clean W(110) surface, C atom (in C6H6N; bonded to H and 2 C, and to W of the surface; C-C 1.46 to 1.47 Å, C-surface W 2.18 Å; one of 3 alike) of the adsorbed product of the step aniline → NHPh* + H* (aniline dissociates at a bond to H), adsorbate coverage of 0.88 per nm² by RPBE ΔSCF on r²SCAN+rVV10 geometries (remark: its lab check passed, but had no case like this; the product may have lower forms) → core-level C 1s binding energy (from the Fermi level, calibrated to one measured line) 283.96 eV
the gas-phase ligand exchange Ni(acac)2 + BH3 → NiH(acac) + BH2OC(CH3)(CHC(CH3)(O)), acac: acetylacetonate by ωB97X-D3(BJ) → B-H distance (reacting bond in the second reactant) 1.20 Å, B-H Mayer bond order (reacting bond in the second reactant) 0.98, Hirshfeld charge on the B in the second reactant 0.18 e
aluminum interstitial in amorphous SnO2, +3 charge state, average over supercells by r²SCAN+rVV10 on r²SCAN geometries (remark: not checked against measurements; a learned potential made the glass; a lower path may be missing) → barrier to migrate 10 Å from its lowest site 3.04 eV
Al(CH3CH(CH2)CH3)2* + CuCl* → Al(CH3CH(CH2)CH3)2Cl* + Cu* on the Al-terminated θ-CuAl2(001) surface by harmonic transition-state theory on optB88-vdW//rev-vdW-DF2 (remark: the same calculation in rev-vdW-DF2 missed its lab check on barriers; the surface itself rearranges; the saddle has no imaginary mode on a rigid slab) → log10 of the backward rate constant in s⁻¹ (300 °C, per site at unit coverages) 5.9
initially unpassivated, dimerized silicon (100) in the buckled p(2×2) structure, after adsorbing 6.8 hydrogen atoms per nm², reaction H(g) → H(surface), lateral cell area of 1.18 nm² by rev-vdW-DF2//r²SCAN+rVV10 (remark: r2SCAN+rVV10 missed its lab check on metals) → mean reaction energy (from zero up to this coverage) -3.38 eV
surface-bound Al(CH3) on the (111) facet of platinum, simulation cell of 1.29 nm² in the surface plane by r²SCAN+rVV10//rev-vdW-DF2 (remark: not checked against measurements) → mean formation energy per adsorbate (0.8 per nm², against Al(s), CH4(g) and H2(g)) -2.13 eV, mean formation energy per adsorbate (3.1 per nm², against Al(s), CH4(g) and H2(g)) -2.08 eV, mean formation energy per adsorbate (4.7 per nm², against Al(s), CH4(g) and H2(g)) -2.05 eV, mean formation energy per adsorbate (6.2 per nm², against Al(s), CH4(g) and H2(g)) -2.00 eV, mean formation energy per adsorbate (7.8 per nm², against Al(s), CH4(g) and H2(g)) -1.87 eV, mean formation energy per adsorbate (8.6 per nm², against Al(s), CH4(g) and H2(g)) -1.78 eV
amorphous In-Ga-Zn-O (In:Ga:Zn = 1:3:6), In atom (neighbours O at 2.08, 2.12, 2.14, 2.14 and 2.20 Å; nearest metal Zn at 3.24 Å; 4.13 Å from the defect) at interstitial H (charge 0; as H on metal; nearest metals Zn at 1.7 Å, Zn at 1.7 Å, Ga at 2.5 Å, Zn at 2.9 Å and In at 3.4 Å) by LAK on r²SCAN geometries (remark: a learned potential made the glass; the structure isn't a minimum in HSE06; the isotropic part lacks core polarization; this form is never the stable one in HSE06) → isotropic ¹¹⁵In hyperfine coupling -15.8 MHz, principal ¹¹⁵In hyperfine value (smallest in size) -12.8 MHz, principal ¹¹⁵In hyperfine value (middle in size) -17.1 MHz, principal ¹¹⁵In hyperfine value (largest in size) -17.6 MHz
reaction MoFCl4(g) → MoFCl3(g) + Cl(g) by B2GP-PLYP-D3(BJ)//ωB97X-D3(BJ) (remark: not checked against measurements) → bond dissociation energy at 0 K 2.21 eV
CoSi2 (No. 225), aluminum interstitial migration by DFT-r2SCAN → Bader charge of Al (at the transition state) 2.14 e, magnetic moment of Al (at the transition state) 0.0 μB, relaxation volume (at the transition state) 16.9 Å³, shortest Al-Si distance (at the transition state) 2.35 Å, shortest Al-Co distance (at the transition state) 2.66 Å
RhO–acac bond cleavage in RhO(acac)*, leaving RhO* and acac*, on Rh(211), acac: acetylacetonate by rev-vdW-DF2 → Rh-O distance in the transition state (breaking bond) 2.98 Å, magnitude of the transition state's imaginary frequency (rigid slab) 50 cm-1, net Bader charge on the adsorbate in the transition state -1.09 e, zero-point correction to the forward barrier -0.01 eV
perovskite SrTiO3 with 2 Gd for Sr and 1 Sr vacancy in 4 formula units, lowest arrangement found, stress-free, space group Pm, pseudocubic axes a ≤ b ≤ c, single domain at 0 K and fixed strain by DFT-PBEsol (remark: the same calculation in r2SCAN+rVV10 missed its lab check; the cell is polar, so this may be a frozen ferroelectric's response; omits the quantum motion that keeps real SrTiO3 non-polar) → mean static permittivity 61.1, static permittivity along a 57.9, static permittivity along b 34.3, static permittivity along c 91.0
GaAs (F-43m), Te on As's site at the Ga core of the 30° Shockley partial, Burgers vector 1/6⟨112⟩, line along ⟨110⟩, glide plane (111), core structure: glide set, with its core atoms paired along the line, one defect per 16.0 Å of line by DFT-r2SCAN (remark: this method missed its lab check in Si; includes the potential of a charged line, which depends on the cell) → binding energy to the dislocation (positive if they attract, charge +1) 0.43 eV